DFT results

Formula	Symmetry	Method	Formation energy per atom [eV/atom]
SiB2O5	C2, #5	GGA-PBE	-2.52